First-principles data

Formula, Symmetry, System, Theory, Remark, Mean magnitude of the group velocity on the Fermi surface [10⁵ m/s]
delta-TiH₂, "Fm3̄m, No. 225", -2.25% (110) biaxial strain, r2SCAN, doubtful, 2.232